DFT results

Crystal & System & Functional & Remark & Solute binding energy relative to a substitutional site in bulk NiSi, negative if bound [eV] \\
\hline
Co replacing Ni at the (101) twin boundary in NiSi with the MnP structure & Ni substitutional site, 1.8 Å off the boundary plane, 1 solute/1.01 nm² & DFT-r2SCAN & not checked against measurements & 0.19 \\